Compound & Case & Theory & Remark & Result \\
\hline
amorphous Ga$_2$O$_3$ & O atom (bonded to 3 Ga at 1.87 to 1.95 Å) (the 3rd highest in coupling of 3 such), defect-free quenched configuration #1 & r2SCAN with semicore states & such values missed their lab check; a learned potential made the glass & NQCC C_Q for ¹⁷O 5.40 MHz \\
the gas-phase abstraction SiH2I2 + Cl → SiHI2 + HCl & - & PW6B95-D3(BJ)//ωB97X-D3(BJ) & - & Δ$_r$H(298 K) -74.7 kJ/mol \\
thiophene adsorbed on bare Cu2O(111) & coverage 0.81 per nm², intact & ωB97M-V//r2SCAN+rVV10 & not checked against measurements & electronic adsorption energy ΔE$_{ads}$, exothermic negative -1.43 eV \\
the reaction RuO4* → RuO3* + O* on Ru(0001) precovered with 9.8 O per nm² & 1.02 nm² cell & rev-vdW-DF2 & this method missed its lab check on clean surfaces' barriers; the saddle has no imaginary mode on a rigid slab; the layer rearranges into a higher form than its reference, and a lower one may exist; it binds differently on the clean surface; the clean surface's value is doubtful & difference in gas-referenced transition-state energy between the covered and clean surfaces (covered − clean) 2.40 eV \\